crystal & space group & theory & n(C 2p) per atom summed over filled states & centre of gravity of the occupied C 2p states with respect to the top of the valence band [eV] & n(S 3p) per atom summed over filled states & centre of gravity of the occupied S 3p states with respect to the top of the valence band [eV] & n(Cl 3p) per atom summed over filled states & centre of gravity of the occupied Cl 3p states with respect to the top of the valence band [eV] \\
\hline
C10H24CdCl2N4S2 & P-1 & r2SCAN+rVV10 & 2.8 & -4.29 & 4.3 & -1.88 & 5.7 & -1.62 \\